Computed values

At the r2SCAN level, La2MnGaO6 (R-3) (remark: doubtful: the cell and its end members may not have kept one structure) shows an energy of mixing from LaGaO3 and LaMnO3 in the R-3c structure of 38.80 meV/atom.